Calculated properties

The (110) surface of Cs16ClF15 [Fm-3m] was studied in r2SCAN meta-GGA (remark: perhaps lowered by a distortion), where its surface energy γ equals 0.22 J m-2.